DFT results

| Compound | Space group | Method | Largest longitudinal e [C/m²] | Largest longitudinal d [pC/N] | Largest shear d [pC/N] | Size of hydrostatic d [pC/N] | Largest longitudinal g [mV m/N] | Largest thickness coupling k2 [%] |
|---|---|---|---|---|---|---|---|---|
| NbInMg2O6 | R3, rhombohedral | DFT (r2SCAN) | 0.91 | 6.4 | 13.0 | 0.5 | 41.9 | 2.0 |
| AsS2 | P21, monoclinic | r²SCAN+rVV10 and r²SCAN | 0.10 | 2.2 | 3.2 | 1.8 | 33.8 | 0.3 |